DFT results

r2SCAN predicts that Li4Ga2GeAs2 [I-4m2] has a D_calc of 4.05 g cm⁻³, an E_hull (compound itself excluded from the hull) of 13 meV atom⁻¹ and a cohesion energy of 2.98 eV/atom.
r2SCAN gives Li2CuGeO4 [I-42m] a D_calc of 4.20 g cm⁻³, an E_hull (compound itself excluded from the hull) of 63 meV atom⁻¹ and a cohesion energy of 4.52 eV/atom.
r2SCAN gives K2ZnTe2 [I4/mmm, No. 139] a D_calc of 2.12 g cm⁻³, an E_hull (compound itself excluded from the hull) of 185 meV atom⁻¹ and a cohesion energy of 2.41 eV/atom.
r²SCAN+U gives LiSrLa3MnO8 [Amm2, No. 38] a D_calc of 6.30 g cm⁻³ and an E_hull (compound itself excluded from the hull) of 5 meV atom⁻¹.
r2SCAN predicts that RbGeCl3 [R3c] has a D_calc of 2.81 g cm⁻³, an E_hull (compound itself excluded from the hull) of 25 meV atom⁻¹ and a cohesion energy of 3.19 eV/atom.
r2SCAN predicts that SrEuTi2O6 [Cmmm, No. 65] has a D_calc of 6.03 g cm⁻³, an E_hull (compound itself excluded from the hull) of 4 meV atom⁻¹, a cohesion energy of 6.49 eV/atom and a DOS at the Fermi level of 0.31 per eV per atom.
PBEsol predicts that Na2VSiO5 [P4/nmm, No. 129] has a D_calc of 3.24 g cm⁻³.
r2SCAN gives NbCoRuBe [F-43m, No. 216] a D_calc of 8.61 g cm⁻³, a cohesion energy of 5.56 eV/atom and a DOS at the Fermi level of 0.09 per eV per atom.
PBE predicts that PtBe [P213, No. 198] has a D_calc of 14.12 g cm⁻³, a cohesion energy of 5.26 eV/atom and a DOS at the Fermi level of 0.31 per eV per atom.
PBE gives Pd3Sn7Sb2 [P-3m1, No. 164] a D_calc of 7.63 g cm⁻³, an E_hull (compound itself excluded from the hull) of 24 meV atom⁻¹, a cohesion energy of 3.49 eV/atom and a DOS at the Fermi level of 0.46 per eV per atom.
PBE predicts that α-LiAlO2 has a D_calc of 3.31 g cm⁻³, an E_hull (compound itself excluded from the hull) of 20 meV atom⁻¹ and a cohesion energy of 5.52 eV/atom. Experimentally, it has a density of 3.401 g/cm³ (α).
PBE predicts that BaRu4As12 skutterudite has a D_calc of 7.41 g cm⁻³, a cohesion energy of 4.22 eV/atom and a DOS at the Fermi level of 0.27 per eV per atom.
r2SCAN gives KAl2F7 [I4/mmm, No. 139] a D_calc of 3.56 g cm⁻³, an E_hull (compound itself excluded from the hull) of 222 meV atom⁻¹ and a cohesion energy of 4.94 eV/atom.
r2SCAN predicts that K3AsF6 [C2/m, No. 12] has a D_calc of 2.68 g cm⁻³, an E_hull (compound itself excluded from the hull) of 92 meV atom⁻¹ and a cohesion energy of 3.72 eV/atom.
r2SCAN gives LiZnSb [F-43m, No. 216] a D_calc of 5.28 g cm⁻³, an E_hull (compound itself excluded from the hull) of -48 meV atom⁻¹ and a cohesion energy of 2.32 eV/atom. When LiZnSb (GaGeLi type, P63mc) is measured, the density is 5.222 g/cm³.
r2SCAN gives BaSiO3 [R-3, No. 148] a D_calc of 4.21 g cm⁻³, an E_hull (compound itself excluded from the hull) of 113 meV atom⁻¹ and a cohesion energy of 6.17 eV/atom. Experimentally, BaSiO3 (P212121) has a density of 4.4 g/cm³.
r2SCAN gives Mg2ScAlTe5 [P3m1] a D_calc of 4.81 g cm⁻³, an E_hull (compound itself excluded from the hull) of 69 meV atom⁻¹ and a cohesion energy of 3.45 eV/atom.
r2SCAN gives CsCuSe [Cmcm, No. 63] a D_calc of 4.39 g cm⁻³ and an E_hull (compound itself excluded from the hull) of 65 meV atom⁻¹.
PBE predicts that DyMg7 [R-3m] (no spin) has a D_calc of 2.88 g cm⁻³ and a DOS at the Fermi level of 0.47 per eV per atom.
r2SCAN predicts that Cd2Cr3RhTe8 [C2/c] has a D_calc of 6.39 g cm⁻³, an E_hull (compound itself excluded from the hull) of 23 meV atom⁻¹ and a cohesion energy of 3.06 eV/atom.
r²SCAN+rVV10 predicts that Zn2Be5Mn3S10 [P3m1, No. 156] has a D_calc of 3.20 g cm⁻³, an E_hull (compound itself excluded from the hull) of 63 meV atom⁻¹ and a cohesion energy of 4.28 eV/atom.
r²SCAN+rVV10 predicts that LiIrPtZn [I4/mmm, No. 139] has a D_calc of 14.20 g cm⁻³, a cohesion energy of 4.54 eV/atom and a DOS at the Fermi level of 0.61 per eV per atom.
r2SCAN predicts that montroydite (HgO) [Pnma, No. 62] has a D_calc of 10.74 g cm⁻³ and a cohesion energy of 2.05 eV/atom. Experiment gives it a density of 11.14 g/cm³ (293 K, red form) and a cohesive energy of 401.32 kJ/mol (enthalpy of atomisation at 298.15 K).
PBE+U gives La3Mn2Fe3O12 [R3, No. 146] a D_calc of 6.16 g cm⁻³.